First-principles data

alpha-V2C / r2SCAN / resistivity times mean free path along worst axis: 27.3 ×10⁻¹⁶ Ω m²
LaZnZr2N4 [Cmcm] / r2SCAN / resistivity times mean free path along worst axis: 93.9 ×10⁻¹⁶ Ω m²
InSn2Sb3 [I4/mmm, #139] / r2SCAN+rVV10 / resistivity times mean free path along worst axis: 12.0 ×10⁻¹⁶ Ω m²
V2Os2Al [I4/mmm, #139] / r2SCAN / resistivity times mean free path along worst axis: 54.3 ×10⁻¹⁶ Ω m²
NbAuAl [P-6m2, #187] / r2SCAN / resistivity times mean free path along worst axis: 19.0 ×10⁻¹⁶ Ω m²
SrZrPd6 [P4/mmm] / r2SCAN / resistivity times mean free path along worst axis: 23.2 ×10⁻¹⁶ Ω m²
HfPdGa [P-62m, #189] / r2SCAN / resistivity times mean free path along worst axis: 313 ×10⁻¹⁶ Ω m²
Pd4Ag3Au4 [Immm, #71] / r2SCAN / resistivity times mean free path along worst axis: 16.8 ×10⁻¹⁶ Ω m²